Calculated properties

crystal	symmetry	case	method	remark	result
Hg<sub>2</sub>Zn<sub>3</sub>S<sub>2</sub>Te<sub>3</sub>	R3m	(10-10) biaxial strain, ε = -1%	r²SCAN	-	lowest zone-center optical phonon frequency (negative if imaginary) 17.60 cm⁻¹
GeF4	I-43m	at 3 GPa	LDA	-	lowest zone-center optical phonon frequency (negative if imaginary) 137.8 cm⁻¹
TaNbAs<sub>2</sub>O<sub>10</sub>	Amm2	with the lattice vectors of TaNbV<sub>2</sub>O<sub>10</sub>	PBEsol	-	static dielectric constant κ 17.0
Heusler HfPd<sub>2</sub>Sn	Fm-3m	(001) biaxial strain, ε = +0.8%	SevenNet-l3i5 (machine-learned potential)	-	E<sub>strained</sub> − E<sub>unstrained</sub> -0.156 meV per atom; average in-plane stress (tensile positive) -0.167 GPa
TiNb<sub>2</sub>Mn<sub>3</sub>	P4/mmm	uniaxially strained by +1% along [100]	AM05	-	average DOS within approximately ±0.2 eV of the Fermi level 0.694 states/eV per atom; DOS spin polarization near E<sub>F</sub> -20.17 %; highest spin moment of any atom 0.257 μ_B
In<sub>2</sub>Al<sub>5</sub>P<sub>3</sub>As<sub>4</sub>	R3m	-	LDA	-	atomic volume 22.7 Å³/atom
Gd<sub>3</sub>Na<sub>2</sub>InS<sub>6</sub>	C2/m	-	PBEsol	-	ρ<sub>calc</sub> 4.821 g/cm^3; average nearest-neighbor distance 2.804 angstrom; a-axis length 6.903 angstrom; lattice parameter b 11.96 angstrom; unit-cell parameter c 7.259 angstrom; interaxial angle β in the conventional cell 108.5 deg
LaNiCuGa	R3m	uniaxially strained by -1.5% along [1-100]	PBEsol	-	atomic volume 18.2 Å³/atom
SrRuSi<sub>3</sub>	I4mm	-	rev-vdW-DF2	-	average DOS within approximately ±0.2 eV of the Fermi level 0.455 states/eV per atom
La<sub>3</sub>PAs<sub>2</sub>	Immm	-	rev-vdW-DF2	-	average DOS within approximately ±0.2 eV of the Fermi level 0.111 states/eV per atom
Ga<sub>2</sub>AlNSb<sub>2</sub>	Imm2	-	r²SCAN	-	a-axis length 3.869 angstrom; lattice parameter b 11.94 angstrom; unit-cell parameter c 5.513 angstrom; ρ<sub>calc</sub> 5.529 g/cm^3; average nearest-neighbor distance 2.203 angstrom
CoMo<sub>3</sub>	Immm	uniaxially strained by +1% along [001]	HSE06	-	net magnetic moment μ 0.60 μB per atom
KInS	P2<sub>1</sub>/m	(001) biaxial strain, ε<sub>∥</sub> = +3%, ε<sub>⊥</sub> = 0	PBEsol	without LO-TO splitting	highest phonon wavenumber at q = 0 (without LO–TO splitting) 216 cm⁻¹
InSbS<sub>3</sub>	Cmc2<sub>1</sub>	with the lattice vectors of InAsS<sub>3</sub>	HSE06+D3(BJ)	without LO-TO splitting	highest phonon wavenumber at q = 0 (without LO–TO splitting) 361 cm⁻¹
Sn<sub>3</sub>PtS<sub>4</sub>Se<sub>4</sub>	P3m1	-	r²SCAN	doubtful: it includes the strain energy of another functional's geometry	heat of formation -0.47 eV/atom
AlB2-type MnB<sub>2</sub>	-	+1.12% [0001]/[11-20] shear strain	HSE06	-	average DOS within approximately ±0.4 eV of the Fermi level 0.086 states/eV per atom; maximum zone-centre vibrational frequency of the computational cell 925.8 cm⁻¹; E<sub>strained</sub> − E<sub>unstrained</sub> 0.365 meV per atom; τ<sub>shear</sub> 1.274 GPa